## CuAl (C2/m, No. 12), 0.2 at.% Al-rich, unit cell with β = 125°
PBEsol + dilute-defect thermodynamics results
remark: the same calculation in r2SCAN missed its lab check on diffusion in compounds; a lower path may exist
apparent a-axis diffusion activation energy at 300 °C, Al antisite–vacancy complex mechanism, formation plus migration: 1.37 eV
apparent a-axis diffusion activation energy at 300 °C, Cu antisite–vacancy complex mechanism, formation plus migration: 3.78 eV

## Ru2Al3 (I4/mmm, No. 139), Al-rich by 0.2 at.%
r²SCAN + dilute-defect thermodynamics results
remark: this method missed its lab check on diffusion in compounds; uses lower magnetic states in which it wasn't relaxed
apparent c-axis diffusion activation energy at 300 °C, Al antisite–vacancy complex mechanism, formation plus migration: 3.93 eV

## Os2Al3 (I4/mmm, No. 139), Os-rich by 0.2 at.%
RPBE + dilute-defect thermodynamics results
remark: the same calculation in r2SCAN missed its lab check on diffusion in compounds; a lower path may exist; uses lower magnetic states in which it wasn't relaxed
apparent c-axis diffusion activation energy at 300 °C, Al antisite–vacancy complex mechanism, formation plus migration: 7.36 eV
apparent c-axis diffusion activation energy at 300 °C, Os antisite–vacancy complex mechanism, formation plus migration: 3.77 eV
effective diffusion activation energy parallel to c at 300 °C, divacancy mechanism, including formation and migration terms: 6.82 eV
E_a,eff for Al_i-mediated diffusion along [001] at 300 °C (formation + migration): 7.19 eV
E_a,eff for Os_i-mediated diffusion along [001] at 300 °C (formation + migration): 6.27 eV

## Al3V (I4/mmm, No. 139), tetragonal D0_22, V excess of 0.2 at.%
PBEsol + dilute-defect thermodynamics results
remark: the same calculation in r2SCAN missed its lab check on diffusion in compounds; uses lower magnetic states in which it wasn't relaxed
apparent c-axis diffusion activation energy at 300 °C, Al antisite–vacancy complex mechanism, formation plus migration: 9.84 eV

## Al3Zr (I4/mmm, No. 139), ZrAl3-type (D0_23), 0.2 at.% Zr-rich
RPBE + dilute-defect thermodynamics results
remark: the same calculation in r2SCAN missed its lab check on diffusion in compounds; a lower path may exist
Q_eff ⊥ c (300 °C, Al antisite-vacancy pair, formation + migration): 8.80 eV
Q_eff for basal-plane diffusion via divacancies at 300 °C, E_f + E_m: 5.47 eV

## HfAl (Cmcm), 0.2 at.% excess Hf
RPBE + dilute-defect thermodynamics results
remark: the same calculation in r2SCAN missed its lab check on diffusion in compounds; a lower path may exist
apparent c-axis diffusion activation energy at 300 °C, Al antisite–vacancy complex mechanism, formation plus migration: 7.07 eV
effective diffusion activation energy parallel to c at 300 °C, divacancy mechanism, including formation and migration terms: 4.98 eV

## Al2Ti (Cmmm), 0.2 at.% excess Al, with the a axis shorter than b
RPBE + dilute-defect thermodynamics results
remark: the same calculation in r2SCAN missed its lab check on diffusion in compounds; may not be converged with the cell's size
effective activation energy for diffusion along b via the Al antisite-vacancy pair at 300 °C (formation + migration): 2.73 eV

## Cu3Al (Pmmn, No. 59), off-stoichiometric with 0.2 at% extra Al, axes chosen so that a < b
RPBE + dilute-defect thermodynamics results
remark: the same calculation in r2SCAN missed its lab check on diffusion in compounds; a lower path may exist
effective activation energy for diffusion along b via the Al antisite-vacancy pair at 300 °C (formation + migration): 1.53 eV
effective E_a of diffusion by the divacancy mechanism at 300 °C, b direction, sum of formation and migration energies: 2.98 eV

## Al3Ni (Pnma), 0.2 at.% excess Al
PBEsol + dilute-defect thermodynamics results
remark: the same calculation in r2SCAN missed its lab check on diffusion in compounds; a lower path may exist
effective activation energy for diffusion along b via the Al antisite-vacancy pair at 300 °C (formation + migration): 2.32 eV
effective activation energy for diffusion along b via the Ni antisite-vacancy pair at 300 °C (formation + migration): 5.34 eV